crystal  symmetry  method  remark  E_mix (ref. Al2PAs and Al2PSb, both Pm) [meV/atom]
Al6P3Sb2As  Pm  HSEsol  doubtful: it includes the strain energy of another functional's geometry  14.87